Calculated properties

PBEsol predicts that $\mathrm{Mn_{Ti}}$ (site 1 of 4) in rhombohedral ordered Hf$_{0.5}$Ti$_{0.5}$C (space group R3m, rhombohedral) (8.33% Mn) has a density of states within about 0.4 eV of the Fermi level of 0.187 states/eV per atom, a spin polarisation near the Fermi level of 5.90 %, a net spin moment of the cell of 2.46 μB and a largest spin moment on one atom of 2.213 μB.
PBEsol gives neutral $\mathrm{V_{Mg}}$ (site 2 of 3) in rhombohedral Mg$_5$Ta$_3$N$_8$ (space group R$\bar{3}$m, rhombohedral) (32-atom cell) a density of states within about 0.4 eV of the Fermi level of 0.012 states/eV per atom.
HSE06 gives neutral $\mathrm{V_{Si}}$ in tetragonal chromium monosilicide (CrSi) (space group P4/nmm, tetragonal) (32-atom cell) a density of states within about 0.4 eV of the Fermi level of 0.328 states/eV per atom.
r²SCAN predicts that neutral $\mathrm{V_{Ga}}$ (next to 1 Ga and 1 Pt) in triclinic Y$_3$PtGa$_3$ (space group P$\bar{1}$, triclinic) (28-atom cell) has a density of states within about 0.4 eV of the Fermi level of 0.641 states/eV per atom.
HSE06 predicts that Ti4NbCN4 (space group R-3m) has a density of states within about 0.4 eV of the Fermi level of 0.295 states/eV per atom.
r²SCAN predicts that $\mathrm{As_{N}}$ (site 1 of 4) in tetragonal Hf$_4$ZrCN$_4$ (space group I4mm, tetragonal) (1 in 20) has a density of states within about 0.4 eV of the Fermi level of 0.262 states/eV per atom.
rev-vdW-DF2 gives famatinite Cu$_3$SbS$_4$ (space group I$\bar{4}$2m, tetragonal) a density of states within about 0.4 eV of the Fermi level of 0.296 states/eV per atom.
PBEsol predicts that neutral $\mathrm{Al_{Zr}}$ in tetragonal Zr$_2$Co$_2$Al (space group P4/mbm, tetragonal) (30-atom cell) has a density of states within about 0.4 eV of the Fermi level of 0.964 states/eV per atom.
optPBE-vdW predicts that $\mathrm{Si_{C}}$ (site 2 of 2) in monoclinic Hf$_5$Ga$_2$C$_3$ (space group C2/m, monoclinic) (1 in 9) has a density of states within about 0.4 eV of the Fermi level of 0.304 states/eV per atom.
HSE12s predicts that $\mathrm{Fe_{Al}}$ in cubic RuCu$_3$Al$_8$ (space group Pm$\bar{3}$m, cubic) (1 in 32) has a density of states within about 0.4 eV of the Fermi level of 0.323 states/eV per atom, a spin polarisation near the Fermi level of -2.32 %, a net spin moment of the cell of 3.542 μB and a largest spin moment on one atom of 3.658 μB.
PBEsol predicts that monoclinic La$_4$B$_2$O$_5$ (space group C2/m, monoclinic) has a density of states within about 0.4 eV of the Fermi level of 0.382 states/eV per atom.
PBEsol predicts that neutral $\mathrm{O_{i}}$ in orthorhombic Ti$_3$VO$_8$ (space group Immm, orthorhombic) (36-atom cell) has a density of states within about 0.4 eV of the Fermi level of 0.236 states/eV per atom, a spin polarisation near the Fermi level of 22.94 %, a net spin moment of the cell of 0.995 μB and a largest spin moment on one atom of 0.599 μB.
GAM predicts that $\mathrm{Pb_{Mg}}$ in tetragonal MgSc$_2$Ni (space group P4/mmm, tetragonal) (1 in 8) has a density of states within about 0.4 eV of the Fermi level of 0.853 states/eV per atom.
r²SCAN predicts that $\mathrm{Fe_{Au}}$ in tetragonal TiAu$_2$ (space group I4/mmm, tetragonal) (1 in 18) (remark: doubtful) has a density of states within about 0.4 eV of the Fermi level of 0.494 states/eV per atom, a spin polarisation near the Fermi level of 7.76 %, a net spin moment of the cell of 2.094 μB and a largest spin moment on one atom of 2.595 μB.
r²SCAN predicts that neutral $\mathrm{v_{V}}$ in hexagonal ScV$_2$B$_6$ (space group P6/mmm, hexagonal) (27-atom cell) has a density of states within about 0.4 eV of the Fermi level of 0.227 states/eV per atom.
MS0 predicts that neutral $\mathrm{V_{Zr}}$ (site 3 of 3) in trigonal Zr$_2$S$_3$ (space group P$\bar{3}$1c, trigonal) (40-atom cell) has a density of states within about 0.4 eV of the Fermi level of 0.364 states/eV per atom.
PBEsol gives neutral $\mathrm{Ag_{i}}$ in trigonal NiAuAgIn$_2$ (space group P3m1, trigonal) (30-atom cell) a density of states within about 0.4 eV of the Fermi level of 0.496 states/eV per atom.
r²SCAN predicts that rhombohedral Cu$_3$Si$_2$ (space group R$\bar{3}$m, rhombohedral) has a density of states within about 0.4 eV of the Fermi level of 0.264 states/eV per atom.
HSE06 gives neutral $\mathrm{V_{Zn}}$ in hexagonal Sc$_3$Cu$_2$Zn$_3$ (space group P$\bar{6}$2m, hexagonal) (24-atom cell) a density of states within about 0.4 eV of the Fermi level of 0.581 states/eV per atom.
r²SCAN gives a neutral Pd-on-Te antisite in Pd7Te (space group Fm-3m) (32-atom cell) a density of states within about 0.4 eV of the Fermi level of 1.342 states/eV per atom.
r2SCAN-L gives cubic YPo (space group Fm$\bar{3}$m, cubic) a density of states within about 0.4 eV of the Fermi level of 0.665 states/eV per atom.
PBEsol predicts that $\mathrm{Rh_{Ge}}$ (site 1 of 2) in trigonal Pt$_2$Ge (space group P31m, trigonal) (1 in 9) has a density of states within about 0.4 eV of the Fermi level of 0.531 states/eV per atom.
PBEsol gives neutral $\mathrm{V_{W}}$ in tetragonal WPt$_6$Ni (space group P4/mmm, tetragonal) (32-atom cell) a density of states within about 0.4 eV of the Fermi level of 1.205 states/eV per atom, a spin polarisation near the Fermi level of -13.75 %, a net spin moment of the cell of 2.524 μB and a largest spin moment on one atom of 0.507 μB.
r²SCAN gives monoclinic Au$_5$Ag$_2$Cu (space group C2/m, monoclinic) a density of states within about 0.4 eV of the Fermi level of 0.275 states/eV per atom.
HSE06 predicts that La5Si2Sb (space group Fmmm) (remark: doubtful: the cells may differ in a second way, such as a distortion that only some of them made, so their differences needn't come from the stated change) has a density of states within about 0.4 eV of the Fermi level of 0.986 states/eV per atom.
HSE06 predicts that trigonal PdAu$_2$Cu$_4$Sn$_5$ (space group P3m1, trigonal) has a density of states within about 0.4 eV of the Fermi level of 0.340 states/eV per atom.
HSE06 predicts that Ti4WRu3 (space group P4/mmm) has a density of states within about 0.4 eV of the Fermi level of 0.398 states/eV per atom.
r²SCAN predicts that tetragonal Mg$_2$Rh$_4$SnGe (space group P4/mmm, tetragonal) has a density of states within about 0.4 eV of the Fermi level of 0.418 states/eV per atom.
rVV10 predicts that neutral $\mathrm{Se_{Te}}$ (site 2 of 3) in trigonal Ta$_2$Pt$_2$Se$_5$Te$_3$ (space group P3m1, trigonal) (36-atom cell) has a density of states within about 0.4 eV of the Fermi level of 0.466 states/eV per atom.
PBEsol predicts that cubic palladium silicide (Pd$_2$Si) (space group Fm$\bar{3}$m, cubic) has a density of states within about 0.4 eV of the Fermi level of 0.449 states/eV per atom.
SG4 gives cubic MgScNiCu (space group F$\bar{4}$3m, cubic) a density of states within about 0.4 eV of the Fermi level of 0.660 states/eV per atom.
HSE06 predicts that $\mathrm{Be_{Mn}}$ in cubic manganese aluminum (MnAl) (space group Pm$\bar{3}$m, cubic) (12.5% Be) has a density of states within about 0.4 eV of the Fermi level of 0.249 states/eV per atom, a spin polarisation near the Fermi level of -58.06 %, a net spin moment of the cell of 24.37 μB and a largest spin moment on one atom of 3.822 μB.